Calculated properties

| Crystal | Symmetry | Case | experiment | Method | Remark | Result |
|---|---|---|---|---|---|---|
| HfZrMo | I4mm, no. 107 | (100) surface, film 8.4 angstroms in thickness | - | HSEsol | - | calculated band gap 0.0 eV |
| WSTe | R3m, no. 160 | 2D slab, 1-layer slab | - | r2SCAN+D3(BJ) | - | hole mass (harmonic mean over directions) 3.166 m_e |
| TiRuCoAl | F-43m | (110) surface, 10.4 Å film | - | DFT-LDA | - | density of states within about 0.2 eV of the Fermi level 0.571 states/eV per atom |
| ReOF2 | C2/m, no. 12 | 2D slab, 2 ML | - | HISS | doubtful: the k-mesh, or the interpolation on it, may be too coarse | density of states within about 0.2 eV of the Fermi level 0.179 states/eV per atom |
| ordered W0.5Mo0.5S1.5Se0.5 | Cm, no. 8 | 2D slab, 3 ML | - | r2SCAN+D3(BJ)-ATM | doubtful | electron affinity 5.2 eV |
| InAu2Sb | R-3m | (11-20) surface, 10.4 Å film | - | r2SCAN+SOC | doubtful: it includes the strain energy of another functional's geometry | surface energy 0.7 J/m2 |
| Sn3Te4 | R-3m, no. 166 | neutral Ne in an interstitial position, supercell size: 28 atoms, chemical potential limit: Sn-rich | - | vdW-DF2 | - | formation energy 0.4 eV |
| ordered PbSe0.5Te0.5 | I41/amd, no. 141 | neutral Se vacancy, calculated in a cell of 32 atoms | - | r2SCAN meta-GGA | - | mean outward shift of the defect site's first shell of neighbours 0.012 Å; largest shift of a host atom 0.133 Å |
| W4Ni9 | R-3m, no. 166 | (10-11) surface, film 3.9 angstroms in thickness | - | GGA-PBEsol | - | surface energy 2.8 J/m2 |
| Hf6Fe5Ni | Immm, no. 71 | - | - | SevenNet-0 (machine-learned potential) | doubtful: it relaxed to a cell whose proportions differ from the given one's by over 8% | lowest optical phonon at the zone centre (negative if imaginary) 64.40 cm⁻¹ |
| MnAsSe | P21/c, no. 14 | - | - | DFT-LDA | doubtful: it includes the strain energy of another functional's geometry | formation energy -0.3 eV/atom |
| HgGaTeI | - | neutral Ga on the Te site in a sheet, calculated in a cell of 36 atoms | - | GGA-PBEsol | - | calculated widest gap near the Fermi level 0.985 eV; calculated gap between filled and empty levels 0.000 eV |
| TbCuSb2 | P4/nmm | (100) surface, 8.6 Å film | - | GGA-PBEsol | - | magnetic moment 1.5 μB/atom |
| Ca2AgN | Cmcm, no. 63 | - | - | GGA-PBEsol | - | formation energy -0.7 eV/atom |
| Li4CaSb2 | R-3m, no. 166 | Mn dopant on a Li site (11-fold site), substituted fraction x = 1/28 | - | r2SCAN meta-GGA | doubtful: the moment doesn't fit the electron count, so bands are partly filled on this k-mesh | calculated widest gap near the Fermi level 0.856 eV; calculated gap between filled and empty levels 0.000 eV |
| Sr3VSi2O8 | P-3m1 | As substituting for Si, 1 in 6 | - | r2SCAN meta-GGA | - | net spin moment of the cell 8 μB; largest spin moment on one atom 2.134 μB |
| Cs2RbTiF6 | I4/m | O substituting for F (6-fold site), 1 in 18 | - | r2SCAN meta-GGA | doubtful: the run may have ended in a false, metastable or unconverged electronic or spin state | density of states within about 0.4 eV of the Fermi level 0.258 states/eV per atom; spin polarisation near the Fermi level 87.32 % |
| MgCdSSe | Cm | (010) surface, 10.4 Å film | - | HSE06 hybrid DFT | - | calculated band gap 3.1 eV |
| hcp Co | P63/mmc | Li substituting for Co, 1 in 36 | - | SevenNet-l3i5 (machine-learned potential) | - | substitution energy -0.1 eV |
| 2H-TaS2 | P63/mmc, no. 194 | Zr dopant on a Ta site, substituted fraction x = 1/8 | - | rVV10 | doubtful: the cells may differ in a second way, such as a distortion that only some of them made, so their differences needn't come from the stated change | density of states within about 0.4 eV of the Fermi level 0.622 states/eV per atom |
| AlBN2 | P-4m2, no. 115 | - | - | HSE06 hybrid DFT | - | lattice constant a 2.787 Å; lattice constant c 8.190 Å; density 3.437 g/cm³; mean distance to the nearest neighbour 1.708 Å; shortest distance between two atoms 1.635 Å |
| Y6TaO12 | R-3, no. 148 | - | - | TPSS | doubtful: it includes the strain energy of another functional's geometry | formation energy -3.4 eV/atom |
| ordered Ga0.75Al0.25As | P3m1, no. 156 | (11-20) surface, film 8.0 angstroms in thickness | Ga0.75Al0.25As (alloy, F-43m): band gap = 1.81 eV (film, 300 K, direct, reflectivity) | PBE0@PBE | - | calculated smallest direct gap 2.999 eV |
| RhCu | I41/amd, no. 141 | (101) surface, film 9.9 angstroms in thickness | - | HSE06 hybrid DFT | - | density of states within about 0.2 eV of the Fermi level 0.613 states/eV per atom |